Simulation summary

Q: What does PBEsol give for the Sc-Pt-Pd-Li compound Sc$_{4}$Pt$_{2}$PdLi [R$\bar{3}$m]?
A: The formation enthalpy is -0.90 eV per atom.

Q: What does PET-OMat-S (machine-learned potential) give for Sc4Ag2HgAl [R-3m]?
A: The formation enthalpy is -0.37 eV per atom.

Task: estimate the r²SCAN result for the Mo-Pt compound MoPt$_{2}$ [P6/mmm].
Answer: formation enthalpy -0.21 eV per atom

Q: What does PBEsol give for the indium gallium magnesium sulfide InGaMgS$_{4}$ [R3m]?
A: The formation enthalpy is -0.79 eV per atom.

Task: estimate the SG4 result for Hf$_{2}$S$_{3}$Te$_{3}$Zr [P3m1] (remark: doubtful: it includes the strain energy of another functional's geometry).
Answer: formation enthalpy -1.16 eV per atom

Q: What does MACE-MPA-0 (machine-learned potential) give for the yttrium manganese antimonide Y$_{5}$Mn$_{3}$Sb$_{8}$ [R$\bar{3}$m]?
A: The formation enthalpy is -0.57 eV per atom.

Task: estimate the MS-PBEl result for the Ir-Cu compound Ir$_{3}$Cu$_{5}$ [P4mm] (remark: doubtful: it includes the strain energy of another functional's geometry).
Answer: formation enthalpy 0.15 eV per atom

Q: What does LDA give for Ge$_{5}$Nb$_{2}$SiW [C2] (remark: doubtful: it includes the strain energy of another functional's geometry)?
A: The formation enthalpy is -0.32 eV per atom.

Task: estimate the HSE06 result for NbWB2 [Amm2] (remark: doubtful: it includes the strain energy of another functional's geometry).
Answer: formation enthalpy -0.68 eV per atom

Task: estimate the r2SCAN+SOC result for the Zr-Ta-Ti-Sn compound ZrTa$_{2}$Ti$_{3}$Sn$_{3}$ [Amm2].
Answer: formation enthalpy -0.22 eV per atom

Task: estimate the r²SCAN result for Al$_{2}$Mg$_{2}$S$_{2}$Se$_{3}$ [P$\bar{3}$m1] (remark: doubtful: it includes the strain energy of another functional's geometry).
Answer: formation enthalpy -1.33 eV per atom

Task: estimate the r²SCAN result for S$_{7}$SeSn$_{2}$Ta$_{2}$ [P3m1] (remark: doubtful: it includes the strain energy of another functional's geometry).
Answer: formation enthalpy -0.78 eV per atom

Task: estimate the PET-OMat-S (machine-learned potential) result for Hf2VS2Se4 [P3m1] (remark: doubtful: it includes the strain energy of another functional's geometry).
Answer: formation enthalpy -1.12 eV per atom

Task: estimate the LDA result for Pb4Sn2Se5Te [P3m1].
Answer: formation enthalpy -0.52 eV per atom

Task: estimate the r²SCAN result for Al$_{5}$As$_{2}$N$_{3}$ [I4/mmm].
Answer: formation enthalpy -0.35 eV per atom

Q: What does PBEsol give for the lithium sodium tantalum oxide LiNaTa$_{2}$O$_{6}$ [Amm2]?
A: The formation enthalpy is -2.70 eV per atom.